Simulation summary

trigonal CsLi$_{2}$AcBi$_{2}$ (space group P$\bar{3}$m1) / r2SCAN+rVV10 / formation energy from the elements: -0.85 eV/atom
tetragonal La$_{5}$InSn$_{2}$ (space group I4/mcm) / r2SCAN / μ$_{0M}$: 0.081 T / P(E$_{F}$): 49 %
RbNa2Bi (space group Pmmn) / HSE06 / calculated E$_{g}$^dir: 0.30 eV / calculated band gap including spin-orbit coupling: 0.05 eV / calculated E$_{g}$^dir (with SOC): 0.12 eV
orthorhombic BaAg$_{5}$Sn$_{7}$ (space group Imm2) / r2SCAN / atomic volume: 24.3 Å3/atom
trigonal YGa$_{3}$Al$_{2}$ (space group P$\bar{3}$m1) / r2SCAN / shear elastic modulus: 51.9 GPa / elastic modulus: 127 GPa / Poisson ratio: 0.23 / volumetric mass density: 5.28 g cm⁻³ / bulk modulus (K): 77.4 GPa / universal elastic anisotropy index: 0.27
monoclinic Y$_{4}$AuSeS$_{2}$ (space group P2/m) / r2SCAN / interband imaginary permittivity ε″ at 3 eV: 4.6 / interband imaginary permittivity ε″ at 5 eV: 5.5
Au2GaTa2Se4 (space group P3m1) / HSE06 / calculated VBM–CBM gap: 0.00 eV
CsKNi2Cl8 (space group R-3) / r2SCAN+U+rVV10 shifted to the HSE06 gap / refractive index in the long-wavelength limit: 1.83 / high-frequency relative permittivity: 3.33 / refractive index at 589 nm: 1.98 / Δn (long-wavelength limit): 0.010 / optical birefringence at 589 nm: 0.014 / direct absorption edge (α = 1 μm⁻¹): 2.75 eV